1. amorphous In-Zn-O with In:Zn = 1:1, metal atom (of those within 4 Å) whose 1s level changes most at interstitial H (charge +1): LAK ΔSCF on r²SCAN geometries (remark: not checked against measurements; a learned potential made the glass; without the cell's charged background, about 0.2 eV higher per unit of positive charge; most sites include a lasting rearrangement of the glass) core-level In 3d binding-energy shift (relative to its element's mean in the defect-free film, mean over 8 sites where that is In) 0.16 eV, core-level In 3d binding-energy shift (relative to its element's mean in the defect-free film, lowest of 8 sites where that is In) 0.00 eV, core-level In 3d binding-energy shift (relative to its element's mean in the defect-free film, highest of 8 sites where that is In) 0.43 eV, core-level In 3d binding-energy shift (relative to its element's mean in the defect-free film, mean over the 4 sites where it's bonded to 5 O) 0.15 eV, core-level In 3d binding-energy shift (relative to its element's mean in the defect-free film, mean over the 4 sites where it's bonded to 6 O) 0.17 eV
2. second intermediate in the aqueous cleavage of the Si-Si bond of Si(OSiH3)3-SiH3 (a cluster model of silicon under its native oxide) by water, 3 further explicit waters, in pure water, associative path; at this point: adduct: B3LYP-D4/C-PCM Si-Si distance (bond to the leaving group) 2.396 Å
3. amorphous InGaZnO_x (In/Ga/Zn molar ratio 3/1/2), Zn atom (bonded to 4 O; 3.22 Å from the defect) at an O vacancy holding two H (charge +2; as one H on metal and a hydroxyl; the missing O was bonded to 2 In and 1 Ga; nearest metals Ga at 1.8 Å, In at 2.2 Å, In at 2.4 Å, Ga at 3.4 Å and Zn at 3.5 Å): DFT (r2SCAN) (remark: such values missed their lab check; a learned potential made the glass) quadrupole coupling C_Q of ⁶⁷Zn 23.3 MHz, field-gradient asymmetry η 0.72
4. alpha-Al2O3 in R-3c, complex of substitutional germanium on the aluminum site and substitutional carbon on the aluminum site, charge +2, atom: C with 3 O at 1.30 Å, part of the defect: HSE06 ΔSCF on r²SCAN geometries (remark: such values missed their lab check) core-level C 1s binding-energy shift (relative to C on Al's site at charge +1) 0.30 eV
5. amorphous In-Ga oxide (In:Ga = 1:1), O atom (bonded to 2 In and 1 Ga; 3.17 Å from the defect) at interstitial H (charge +1; as a hydroxyl; nearest metals In at 2.6 Å, Ga at 2.8 Å, In at 2.8 Å, Ga at 3.0 Å and Ga at 3.0 Å): DFT (r2SCAN) (remark: such values missed their lab check; a learned potential made the glass) quadrupole coupling C_Q of ¹⁷O 4.29 MHz, field-gradient asymmetry η 0.76
6. free-standing (0001) film of 8 cation layers cut from layered hexagonal (P63/mmc) AlN, orientation given in the axes of a 3.3 × 3.3 × 4.1 Å cell, both faces clean: r²SCAN+rVV10 (remark: this method missed its lab check) change from the bulk in the spacing between cation layers 1 and 2 (counted from the surface, mean of both faces) -2.8 %, change from the bulk in the spacing between cation layers 2 and 3 (counted from the surface, mean of both faces) 0.6 %, change from the bulk in the spacing between cation layers 3 and 4 (counted from the surface, mean of both faces) 0.0 %, change from the bulk in the spacing between cation layers 4 and 5 (counted from the surface, mean of both faces) 0.1 %
7. adsorbate-free Ir(111), reaction Cl* + SiMe3* → SiMe3Cl (ligand's removal by a reducing agent's fragment; following SiMe3Cl → SiMe3* + Cl*; the grafted Si is bonded to one Ir of the surface), in-plane supercell area 1.02 nm²: transition-state theory on rev-vdW-DF2//r²SCAN+rVV10 (remark: not checked against measurements) log10 of the rate constant of crossing the barrier in s⁻¹ (100 °C) -6.0, log10 of the rate constant of crossing the barrier in s⁻¹ (200 °C) -2.1, log10 of the rate constant of crossing the barrier in s⁻¹ (300 °C) 0.5, log10 of the rate constant of crossing the barrier in s⁻¹ (400 °C) 2.3
8. Sr-Sn co-doped wurtzite GaN with 12.5% Sr and 12.5% Sn on the cation sites, σ = 0, single SQS configuration, Ga36Sr6Sn6N48: DFT (r2SCAN) (remark: not checked against measurements; the gap is narrow, which makes responses unsure) static permittivity perpendicular to c (at fixed strain) 11.54, static permittivity along c (at fixed strain) 12.56
9. reaction Ru(dmbd)* → Ru(CH3C(CH)C(CH2)CH3)* + H* on Ru/Si-terminated CsCl-type RuSi(110), dmbd: 2,3-dimethylbutadiene: harmonic transition-state theory on rev-vdW-DF2 (remark: this method missed its lab check on barriers) log10 of the forward rate constant in s⁻¹ (200 °C) 3.3, log10 of the forward rate constant in s⁻¹ (300 °C) 5.0, log10 of the forward rate constant in s⁻¹ (400 °C) 6.2, log10 of the backward rate constant in s⁻¹ (300 °C, per site at unit coverages) 8.8
10. an isolated pair of neutral Sc and Mo atoms, lowest electronic state found, relative to the separate atoms: scalar-relativistic LDA (remark: not checked against measurements) interaction energy (0.25 Å apart) 9222.1 eV, interaction energy (0.3 Å apart) 6120.5 eV, interaction energy (0.35 Å apart) 4166.6 eV, interaction energy (0.4 Å apart) 2881.0 eV, interaction energy (0.45 Å apart) 2063.6 eV, interaction energy (0.5 Å apart) 1518.6 eV
11. Pca2_1 Hf0.5Zr0.5O2 (001) slab in vacuum (6 cation layers), c-axis polarization, Hf and Zr occupying alternate planes, 1×2 lateral cell, adsorbed F⁻ on the positive face and F on O sites on the negative face, each at a coverage of 1 per 53 Å²: HSE06 on r²SCAN+rVV10 geometries (remark: not checked against measurements; the k-mesh can miss a band edge) ionisation energy (polarization's positive face) 8.44 eV, ionisation energy (polarization's negative face) 8.50 eV, electron affinity (polarization's positive face) 3.80 eV, electron affinity (polarization's negative face) 3.87 eV, computed band gap (counting any surface states) 4.6 eV
12. amorphous InGaZnO_x (In/Ga/Zn molar ratio 2/2/1), Ga atom (bonded to 5 O; 2.52 Å from the defect) at interstitial H (charge -1; as a hydroxyl; nearest metals Ga at 2.3 Å, In at 2.4 Å, In at 2.4 Å, Zn at 2.5 Å and Ga at 2.5 Å): HSE06 on r²SCAN geometries (remark: such values missed their lab check; a learned potential made the glass; it may ionize in a larger cell; metals trap two of the electrons, and in HSE06 such forms are almost never as stable as charge +1) quadrupole coupling C_Q of ⁷¹Ga 7.8 MHz
13. hexagonal Os in P6_3/mmc, 1/3[1-100](0001) slip, normal strain of +3% across the plane (positive = tensile), σ⊥ held at the resulting value and its work included: DFT (r2SCAN) (remark: not checked against measurements) unstable stacking fault energy (relaxed only along the normal) 1033 mJ/m², fraction of the slip at the energy's maximum (relaxed only along the normal) 0.54, greatest restoring stress (relaxed only along the normal) 20.22 GPa, fault energy after the whole slip (relaxed only along the normal) 621 mJ/m²
14. Ti-site-substituted CaTiO3 in the perovskite structure (1 Si per 8 f.u.), space group P-1, zero stress, pseudocubic axes with a ≤ b ≤ c: DFT (PBEsol) (remark: not checked against measurements) lattice constant a 3.772 Å, lattice constant b 3.779 Å, lattice constant c 3.782 Å, volume per formula unit 53.90 Å³, mean bond angle at the anions that join octahedra 155.5 degrees, largest deviation of a cell angle from 90° 0.8 degrees
15. amorphous InGaZnO_x (In/Ga/Zn molar ratio 2/1/1), O atom (bonded to 1 In and 2 Ga; 2.72 Å from the defect) at an O vacancy (charge 0; the missing O was bonded to 2 In and 1 Ga; nearest metals In at 1.6 Å, In at 1.8 Å, In at 2.7 Å, Ga at 2.8 Å and Ga at 3.4 Å): DFT (r2SCAN) (remark: not checked against measurements; a learned potential made the glass; with the core hole its sign may differ) initial-state O 1s binding-energy shift (relative to its element's mean in the defect-free film) -0.20 eV, initial-state O 1s binding-energy shift (relative to the same atom without the defect) 0.18 eV
16. reaction IrO4(g) → IrO3(g) + O(g): r²SCAN-D4//ωB97X-D3(BJ) (remark: not checked against measurements; the double hybrid and the other functionals disagree) bond dissociation energy at 0 K 3.01 eV